{"compound": "gaseous Ti(NMe2)2", "system": "name: bis(dimethylamido)titanium", "method": "binary-encounter-Bethe (BEB) theory on Hartree-Fock orbitals with an ωB97M-V threshold", "remark": "not checked against measurements; Hartree-Fock's electronic state may differ from DFT's", "total electron impact ionisation cross-section at 50 eV [Å²]": 18.8, "total electron impact ionisation cross-section at 70 eV [Å²]": 19.9, "total electron impact ionisation cross-section at 100 eV [Å²]": 19.4, "total electron impact ionisation cross-section at 200 eV [Å²]": 15.5, "total electron impact ionisation cross-section at 500 eV [Å²]": 9.14, "total electron impact ionisation cross-section at 1000 eV [Å²]": 5.55}
{"compound": "gaseous Ru(CO)2(PH3)", "system": "name: dicarbonyl(phosphine)ruthenium", "method": "binary-encounter-Bethe (BEB) theory on Hartree-Fock orbitals with an ωB97M-V threshold", "remark": "not checked against measurements; Hartree-Fock's electronic state may differ from DFT's", "total electron impact ionisation cross-section at 50 eV [Å²]": 15.2, "total electron impact ionisation cross-section at 70 eV [Å²]": 16.1, "total electron impact ionisation cross-section at 100 eV [Å²]": 15.9, "total electron impact ionisation cross-section at 200 eV [Å²]": 12.9, "total electron impact ionisation cross-section at 500 eV [Å²]": 7.78, "total electron impact ionisation cross-section at 1000 eV [Å²]": 4.76}
{"compound": "gaseous Nb(OMe)3", "system": "name: trimethoxoniobium", "method": "binary-encounter-Bethe (BEB) theory on Hartree-Fock orbitals with an ωB97M-V threshold", "remark": "not checked against measurements; Hartree-Fock's electronic state may differ from DFT's", "total electron impact ionisation cross-section at 50 eV [Å²]": 17.0, "total electron impact ionisation cross-section at 70 eV [Å²]": 18.3, "total electron impact ionisation cross-section at 100 eV [Å²]": 18.1, "total electron impact ionisation cross-section at 200 eV [Å²]": 14.8, "total electron impact ionisation cross-section at 500 eV [Å²]": 8.88, "total electron impact ionisation cross-section at 1000 eV [Å²]": 5.43}
{"compound": "gaseous MoCpMe", "system": "name: (cyclopentadienyl)(methyl)molybdenum", "method": "binary-encounter-Bethe (BEB) theory on Hartree-Fock orbitals with an ωB97M-V threshold", "remark": "not checked against measurements; Hartree-Fock's electronic state may differ from DFT's", "total electron impact ionisation cross-section at 50 eV [Å²]": 19.0, "total electron impact ionisation cross-section at 70 eV [Å²]": 19.9, "total electron impact ionisation cross-section at 100 eV [Å²]": 19.2, "total electron impact ionisation cross-section at 200 eV [Å²]": 15.1, "total electron impact ionisation cross-section at 500 eV [Å²]": 8.79, "total electron impact ionisation cross-section at 1000 eV [Å²]": 5.32}
{"compound": "gaseous Zr(NEtMe)3", "system": "name: tris(ethylmethylamido)zirconium", "method": "binary-encounter-Bethe (BEB) theory on Hartree-Fock orbitals with an ωB97M-V threshold", "remark": "not checked against measurements; Hartree-Fock's electronic state may differ from DFT's", "total electron impact ionisation cross-section at 50 eV [Å²]": 34.0, "total electron impact ionisation cross-section at 70 eV [Å²]": 36.0, "total electron impact ionisation cross-section at 100 eV [Å²]": 35.1, "total electron impact ionisation cross-section at 200 eV [Å²]": 27.8, "total electron impact ionisation cross-section at 500 eV [Å²]": 16.3, "total electron impact ionisation cross-section at 1000 eV [Å²]": 9.88}
{"compound": "gaseous InH(OEt)", "system": "name: ethoxohydridoindium", "method": "binary-encounter-Bethe (BEB) theory on Hartree-Fock orbitals with an ωB97M-V threshold", "remark": "not checked against measurements", "total electron impact ionisation cross-section at 50 eV [Å²]": 10.5, "total electron impact ionisation cross-section at 70 eV [Å²]": 11.3, "total electron impact ionisation cross-section at 100 eV [Å²]": 11.2, "total electron impact ionisation cross-section at 200 eV [Å²]": 9.21, "total electron impact ionisation cross-section at 500 eV [Å²]": 5.63, "total electron impact ionisation cross-section at 1000 eV [Å²]": 3.48}
{"compound": "gaseous SiMe(NEt2)", "system": "name: (diethylamido)(methyl)silicon", "method": "binary-encounter-Bethe (BEB) theory on Hartree-Fock orbitals with an ωB97M-V threshold", "remark": "not checked against measurements", "total electron impact ionisation cross-section at 50 eV [Å²]": 18.3, "total electron impact ionisation cross-section at 70 eV [Å²]": 19.2, "total electron impact ionisation cross-section at 100 eV [Å²]": 18.5, "total electron impact ionisation cross-section at 200 eV [Å²]": 14.4, "total electron impact ionisation cross-section at 500 eV [Å²]": 8.36, "total electron impact ionisation cross-section at 1000 eV [Å²]": 5.04}
{"compound": "gaseous V(OMe)3", "system": "name: trimethoxovanadium", "method": "binary-encounter-Bethe (BEB) theory on Hartree-Fock orbitals with an ωB97M-V threshold", "remark": "not checked against measurements; Hartree-Fock's electronic state may differ from DFT's", "total electron impact ionisation cross-section at 50 eV [Å²]": 14.4, "total electron impact ionisation cross-section at 70 eV [Å²]": 15.8, "total electron impact ionisation cross-section at 100 eV [Å²]": 16.0, "total electron impact ionisation cross-section at 200 eV [Å²]": 13.4, "total electron impact ionisation cross-section at 500 eV [Å²]": 8.26, "total electron impact ionisation cross-section at 1000 eV [Å²]": 5.11}
{"compound": "gaseous Hf(NCO)2", "system": "name: bis(isocyanato)hafnium", "method": "binary-encounter-Bethe (BEB) theory on Hartree-Fock orbitals with an ωB97M-V threshold", "remark": "not checked against measurements; Hartree-Fock's electronic state may differ from DFT's", "total electron impact ionisation cross-section at 50 eV [Å²]": 11.4, "total electron impact ionisation cross-section at 70 eV [Å²]": 12.4, "total electron impact ionisation cross-section at 100 eV [Å²]": 12.4, "total electron impact ionisation cross-section at 200 eV [Å²]": 10.2, "total electron impact ionisation cross-section at 500 eV [Å²]": 6.26, "total electron impact ionisation cross-section at 1000 eV [Å²]": 3.87}
{"compound": "gaseous TiCpMe2", "system": "name: (cyclopentadienyl)dimethyltitanium", "method": "binary-encounter-Bethe (BEB) theory on Hartree-Fock orbitals with an ωB97M-V threshold", "remark": "not checked against measurements; Hartree-Fock's electronic state may differ from DFT's", "total electron impact ionisation cross-section at 50 eV [Å²]": 20.3, "total electron impact ionisation cross-section at 70 eV [Å²]": 21.2, "total electron impact ionisation cross-section at 100 eV [Å²]": 20.5, "total electron impact ionisation cross-section at 200 eV [Å²]": 16.2, "total electron impact ionisation cross-section at 500 eV [Å²]": 9.44, "total electron impact ionisation cross-section at 1000 eV [Å²]": 5.72}
{"compound": "gaseous ZrHCl", "system": "name: chlorohydridozirconium", "method": "binary-encounter-Bethe (BEB) theory on Hartree-Fock orbitals with an ωB97M-V threshold", "remark": "not checked against measurements; Hartree-Fock's electronic state may differ from DFT's", "total electron impact ionisation cross-section at 50 eV [Å²]": 8.94, "total electron impact ionisation cross-section at 70 eV [Å²]": 9.00, "total electron impact ionisation cross-section at 100 eV [Å²]": 8.45, "total electron impact ionisation cross-section at 200 eV [Å²]": 6.40, "total electron impact ionisation cross-section at 500 eV [Å²]": 3.64, "total electron impact ionisation cross-section at 1000 eV [Å²]": 2.18}
{"compound": "gaseous Zn(NHMe)", "system": "name: (methylamido)zinc", "method": "binary-encounter-Bethe (BEB) theory on Hartree-Fock orbitals with an ωB97M-V threshold", "remark": "not checked against measurements; its ionization threshold is unsure", "total electron impact ionisation cross-section at 50 eV [Å²]": 8.04, "total electron impact ionisation cross-section at 70 eV [Å²]": 8.49, "total electron impact ionisation cross-section at 100 eV [Å²]": 8.32, "total electron impact ionisation cross-section at 200 eV [Å²]": 6.86, "total electron impact ionisation cross-section at 500 eV [Å²]": 4.30, "total electron impact ionisation cross-section at 1000 eV [Å²]": 2.73}